An ordered monolayer of the thiol C10H5F17S (R-SH → RS* + ½ H2, R = 1H,1H,2H,2H-perfluorodecyl) on bare (111)-oriented aluminum surface (2.42 molecules per square nanometre, with 1 in the computational cell) was studied in rev-vdW-DF2 (remark: this kind of calculation missed its lab check; such tilts were far too large), where its tilt of the tails from the surface normal equals 54 degrees.
Ni on C's site in C (Fd-3m) (charge 0, spin 1, about C3v symmetry, nucleus: C with 4 C at 1.51 to 1.55 Å, 2.61 Å from the atom with the most spin, mean of 3 alike) was studied in PBEsol on HSE06 geometries, where its isotropic ¹³C hyperfine coupling a equals 3.26 MHz, its axial ¹³C hyperfine coupling b (A∥ = a + 2b) equals 0.89 MHz and its net spin on the atom (in its Voronoi cell) equals 0.011 electrons.
the dissociation step H2(a) → 2 H(a) over Mo(110) with an adlayer of 1.8 CH2CHCHCH2 per nm² (A = 1.12 nm²) was studied in rev-vdW-DF2 (remark: this method missed its lab check on clean surfaces' barriers; the layer has a lower arrangement that the search missed), where its activation barrier from the adsorbed reactant equals 0.17 eV, its reverse activation barrier from the separately adsorbed products equals 1.33 eV and its energy of the transition state relative to the gas-phase reactant equals -0.32 eV.
Within rev-vdW-DF2, the band of the Si-O stretch of OH bonded to Si (the lower in wavenumber of 2 such; one mode per cell) at the reacting site before the step O-H* + O-Si(nPr)Cl2* → (O)2Si(nPr)Cl* + HCl (earlier: Si(nPr)Cl3 binds at O-H and loses Cl as HCl) on a-SiO2 terminated by OH at an areal density of 4.1 nm⁻² (simulation cell of 1.5 nm²) (remark: not checked against measurements; one small patch, and a learned potential made the glass) is found to have an infrared intensity (per cell, field normal to the surface) of 9.6 km/mol.